According to PBE+D3(BJ), rhombohedral GeN2Zn [#160] (remark: doubtful: it includes the strain energy of another functional's geometry) has a formation enthalpy of -0.1 eV/atom.
According to SevenNet-l3i5 (machine-learned potential), monoclinic GeO8Pb7 [#8] (remark: doubtful: it includes the strain energy of another functional's geometry) has a formation enthalpy of -1.1 eV/atom.